DFT results

r2SCAN gives rhombohedral Sc2Se3 (scandium selenide) (R-3c, No. 167) a ΔHf of -1.92 eV per atom. r2SCAN+U gives orthorhombic Ba4SrFeSb2O12 (Aea2, No. 41) a ΔHf of -2.49 eV per atom. rev-vdW-DF2 gives trigonal Sb6Te13 (P-3m1, No. 164) a ΔHf of -0.05 eV per atom. rev-vdW-DF2 predicts that cubic CO2 (Pa-3, No. 205) has a ΔHf of -1.37 eV per atom. Experiment gives V2O5 (Pmmn) a formation enthalpy of -1558 kJ/mol, or -2.3064 eV/atom (298 K). r2SCAN+rVV10 gives α-V2O5 (Pmmn) a ΔHf of -2.49 eV per atom. r2SCAN predicts that NiCd (P4/mmm) has a ΔHf of 0.08 eV per atom. HSE06 predicts that orthorhombic KTiTaO5 (potassium titanium tantalum oxide) (Pnma, No. 62) has a ΔHf of -2.92 eV per atom. r2SCAN gives Li12Al3Si4 (I-43d) a ΔHf of -0.14 eV per atom. r2SCAN+D4 predicts that orthorhombic Li2Ge4S9 (Imm2, No. 44) has a ΔHf of -0.63 eV per atom. r2SCAN gives Ir3Ge2 (P-3m1) a ΔHf of -0.17 eV per atom. r2SCAN+rVV10 gives Bi(IO3)(SO4) (P21/c) a ΔHf of -1.11 eV per atom. r2SCAN gives Ti2BN (Cmcm) a ΔHf of -1.45 eV per atom. r2SCAN gives triclinic La3Sc(BO3)4 (P-1, No. 2) a ΔHf of -3.29 eV per atom. r2SCAN+rVV10 gives orthorhombic Na-Ni-Ga compound NaNiGa2 (Cmcm, No. 63) a ΔHf of -0.19 eV per atom. r2SCAN gives tetragonal La2BiHfO4 (lanthanum bismuth hafnium oxide) (P4/mmm, No. 123) a ΔHf of -3.10 eV per atom. r2SCAN gives hexagonal La2Zn6Si3 (lanthanum zinc silicide) (P-62m, No. 189) a ΔHf of -0.48 eV per atom. In the lab, BaTiO3 (P4mm) shows a formation enthalpy of -1653 kJ/mol (298 K). r2SCANh predicts that hexagonal BaTiO3 (P63/mmc) has a ΔHf of -3.43 eV per atom. r2SCAN predicts that tetragonal Zr-Zn compound Zr2Zn (I4/mmm, No. 139) has a ΔHf of -0.20 eV per atom. r2SCAN predicts that LiCaAlF6 (LiCAF) has a ΔHf of -3.87 eV per atom. r2SCAN gives triclinic LiGeAsO5 (P-1, No. 2) a ΔHf of -1.67 eV per atom. r2SCAN gives rhombohedral TiVFe4Si2 (titanium vanadium iron silicide) (R-3m, No. 166) a ΔHf of -0.42 eV per atom. Experiment gives PbWO4 (tetragonal, I41/a) a formation enthalpy of -1121.3 kJ/mol (298 K). r2SCAN predicts that PbWO4-III has a ΔHf of -2.06 eV per atom. r2SCAN+rVV10 gives cubic BaCeP2 (barium cerium phosphide) (Fd-3m, No. 227) a ΔHf of -1.45 eV per atom. r2SCAN+rVV10 predicts that Na2SnCl4 (Fmm2) has a ΔHf of -1.71 eV per atom.